DFT results

compound & space group & theory & ρ_calc [g/cc] & energy above the lowest-energy combination of other phases [meV per atom] & cohesive energy (E_coh) [eV atom⁻¹] \\
\hline
Cs2GeI4 & Fmm2 & r2SCAN+rVV10 & 4.34 & 14 & 2.80 \\